DFT results

## LuYLa<sub>2</sub>O<sub>6</sub> in P3m1, uniaxial strain ∥ [11-20]: +0.5%
revPBE results
remark: doubtful
harmonic average of the effective mass of holes over crystal directions: 3.760 m0

## dhcp Al in P6<sub>3</sub>/mmc, P = 3 GPa
r2SCAN results
relative volume change: -3.020 %